First-principles data

| formula | symmetry | theory | result |
|---|---|---|---|
| CsCoMnCl6 | C2 | r2SCAN+U+rVV10 | electron DOS mass m_de 7.3 m_e; effective density of states for electrons at room temperature 4.9e+20 cm⁻³; energy of the next same-spin conduction band above the lowest conduction band 2.27 eV; hole effective mass m_p* 24 m_e; DOS effective mass m*_DOS (holes) 10 m_e; valence band effective density of states N_v at room temperature 8e+20 cm⁻³ |
| Na₅OI₂Br | Immm, #71 | r2SCAN+rVV10 | electron DOS mass m_de 0.34 m_e; effective density of states for electrons at room temperature 4.9e+18 cm⁻³; energy distance from the lowest conduction band to the next 2.39 eV; hole effective mass m_p* 6.7 m_e; DOS effective mass m*_DOS (holes) 6.6 m_e; valence band effective density of states N_v at room temperature 4.2e+20 cm⁻³ |
| Cs4CaMn3F12 | Im-3m | r2SCAN+U | electron DOS mass m_de 0.48 m_e; effective density of states for electrons at room temperature 8.3e+18 cm⁻³; energy of the next same-spin conduction band above the lowest conduction band 0.64 eV; hole effective mass m_p* 8.1 m_e; DOS effective mass m*_DOS (holes) 13 m_e; valence band effective density of states N_v at room temperature 1.2e+21 cm⁻³ |
| KCmTe₄ | P4/nbm, #125 | r2SCAN+rVV10 | electron DOS mass m_de 2.2 m_e; effective density of states for electrons at room temperature 8.3e+19 cm⁻³; energy of the next same-spin conduction band above the lowest conduction band 0.00 eV; hole effective mass m_p* 0.54 m_e; DOS effective mass m*_DOS (holes) 1.0 m_e; valence band effective density of states N_v at room temperature 2.7e+19 cm⁻³ |
| C₅H₄CuN₂O₄ | P2₁/c, #14 | r2SCAN+rVV10 | electron DOS mass m_de 29 m_e; effective density of states for electrons at room temperature 4e+21 cm⁻³; energy of the next same-spin conduction band above the lowest conduction band 0.00 eV; hole effective mass m_p* 2.9 m_e; intralayer hole effective mass 1.9 m_e; DOS effective mass m*_DOS (holes) 3.9 m_e |
| Rb₄KAg₃F₁₂ | I4/mmm, #139 | r2SCAN | electron DOS mass m_de 2.8 m_e; effective density of states for electrons at room temperature 1.2e+20 cm⁻³; energy of the next same-spin conduction band above the lowest conduction band 0.11 eV; hole effective mass m_p* 2.1 m_e; DOS effective mass m*_DOS (holes) 4.8 m_e; valence band effective density of states N_v at room temperature 2.6e+20 cm⁻³ |
| MnSiO₃ | Pbcn, #60 | r2SCAN+U | electron DOS mass m_de 0.46 m_e; effective density of states for electrons at room temperature 7.8e+18 cm⁻³; energy of the next same-spin conduction band above the lowest conduction band 1.16 eV; hole effective mass m_p* 11 m_e; DOS effective mass m*_DOS (holes) 9.8 m_e; valence band effective density of states N_v at room temperature 7.7e+20 cm⁻³ |
| TaHTe₂ | R3m, #160 | r2SCAN+rVV10 | electron DOS mass m_de 1.6 m_e; effective density of states for electrons at room temperature 4.9e+19 cm⁻³; energy distance from the lowest conduction band to the next 0.93 eV; hole effective mass m_p* 1.5 m_e; DOS effective mass m*_DOS (holes) 6.0 m_e; valence band effective density of states N_v at room temperature 3.7e+20 cm⁻³ |
| P₂Te₃O₁₁ | P2₁/c, #14 | r2SCAN | electron DOS mass m_de 3.7 m_e; effective density of states for electrons at room temperature 1.8e+20 cm⁻³; energy distance from the lowest conduction band to the next 0.00 eV; hole effective mass m_p* 7.3 m_e; DOS effective mass m*_DOS (holes) 8.6 m_e; valence band effective density of states N_v at room temperature 6.3e+20 cm⁻³ |
| K₆OBr₂Cl₂ | C2/m, #12 | r2SCAN+rVV10 | electron DOS mass m_de 0.56 m_e; effective density of states for electrons at room temperature 1.1e+19 cm⁻³; energy distance from the lowest conduction band to the next 2.17 eV; DOS effective mass m*_DOS (holes) 29 m_e; valence band effective density of states N_v at room temperature 4e+21 cm⁻³; splitting of the top two valence bands 0.03 eV |
| K₂Li₂ZrSe₄ | C2/m, #12 | r2SCAN | electron DOS mass m_de 1.4 m_e; effective density of states for electrons at room temperature 4.3e+19 cm⁻³; energy distance from the lowest conduction band to the next 1.13 eV; hole effective mass m_p* 0.76 m_e; DOS effective mass m*_DOS (holes) 1.9 m_e; valence band effective density of states N_v at room temperature 6.7e+19 cm⁻³ |
| Fr2Li2SiO4 | P-1 | r2SCAN | electron DOS mass m_de 0.40 m_e; effective density of states for electrons at room temperature 6.2e+18 cm⁻³; energy distance from the lowest conduction band to the next 1.27 eV; hole effective mass m_p* 5.0 m_e; DOS effective mass m*_DOS (holes) 5.1 m_e; valence band effective density of states N_v at room temperature 2.9e+20 cm⁻³ |
| Cs₂KMoBr₆ | Fm3̄m, #225 | r2SCAN+U+rVV10 | electron DOS mass m_de 1.3 m_e; effective density of states for electrons at room temperature 3.8e+19 cm⁻³; energy of the next same-spin conduction band above the lowest conduction band 0.14 eV; hole effective mass m_p* 2.8 m_e; DOS effective mass m*_DOS (holes) 3.5 m_e; valence band effective density of states N_v at room temperature 1.7e+20 cm⁻³ |
| Cu2CoGaO4 | P-3m1 | r2SCAN+U | electron DOS mass m_de 5.2 m_e; effective density of states for electrons at room temperature 3e+20 cm⁻³; energy distance from the lowest conduction band to the next 0.80 eV; hole effective mass m_p* 3.2 m_e; DOS effective mass m*_DOS (holes) 21 m_e; valence band effective density of states N_v at room temperature 2.5e+21 cm⁻³ |
| AlSnTaO6 | P-31c | r2SCAN | electron DOS mass m_de 1.1 m_e; effective density of states for electrons at room temperature 2.9e+19 cm⁻³; energy distance from the lowest conduction band to the next 0.97 eV; hole effective mass m_p* 2.0 m_e; DOS effective mass m*_DOS (holes) 5.7 m_e; valence band effective density of states N_v at room temperature 3.4e+20 cm⁻³ |
| MnSnO3 | Pnma | r2SCAN+U | electron DOS mass m_de 0.29 m_e; effective density of states for electrons at room temperature 3.9e+18 cm⁻³; energy of the next same-spin conduction band above the lowest conduction band 2.66 eV; hole effective mass m_p* 3.7 m_e; DOS effective mass m*_DOS (holes) 5.0 m_e; valence band effective density of states N_v at room temperature 2.8e+20 cm⁻³ |